K2TaNbO6 (potassium tantalum niobium oxide) in P4/mmm, tetragonal, +3.6% shear strain between [100] and [001] by DFT-PBEsol (remark: without LO-TO splitting) → ω_max(Γ) 818 cm-1